DFT results

Formula & Symmetry & System & Functional & Theoretical band gap [eV] \\
\hline
monoclinic ZrGeSi2O8 & C2/m & (001) in-plane biaxial strain of +1.6% & HSE06@PBE & 5.04 \\